Computed values

A (010) slab of TlGeI₃ (space group Pnma) (8.6 Å slab) was studied in HSE, where its VBM depth below vacuum equals 6.12 eV.